Formula	Space group	System	Functional	Remark	Result
(213̄1)-oriented Ca₃Ga₂O₆ surface	R3̄m, rhombohedral	-	r²SCAN+rVV10	perhaps lowered by a distortion	surface energy 1.01 J/m2
Cu₂InAlS₄	I4̄, tetragonal	temperature: 300	DFT-HSE06	-	lattice thermal conductivity along c at 300 K by the Boltzmann equation in HSE06 6.03 W/(m K)
SrAlGeF	P4/nmm, tetragonal	-	DFT-r2SCAN	-	theoretical band gap 0.00 eV
alpha-NaFeO2-type SrHfN2	R-3m	-	DFT-HSE06	-	theoretical band gap 1.19 eV
BiNiO₃	P2₁/c, monoclinic	-	DFT-r2SCAN	-	formation energy -1.14 eV/atom
YOs2Si2	I4/mmm	-	DFT-r2SCAN	-	volume 16.7 Å³/atom
RbLiZn₂O₃	P4₂/mnm, tetragonal	-	DFT-r2SCAN	-	density 4.96 g/cm³; energy above competing phases -14 meV/atom; cohesive energy 3.65 eV/atom
La₂YO₃	P3̄m1, trigonal	-	DFT-r2SCAN	-	volume 16.0 Å³/atom
NiGaMo₂O₈	P1, triclinic	-	r²SCAN+U	-	net magnetic moment 0.00 μB/atom
Ba₃As₂P	P6̄2m, hexagonal	-	strained cells' levels (r²SCAN, without spin-orbit coupling)	-	electrons' deformation potential 3.1 eV
B19 MgCd	-	-	DFT-r2SCAN	-	theoretical band gap 0.00 eV
Mn₆FeCo	P4/mmm, tetragonal	-	DFT-r2SCAN	-	density 7.24 g/cm³; energy above competing phases 59 meV/atom; cohesive energy 3.62 eV/atom; states at Fermi level 0.35 per eV per atom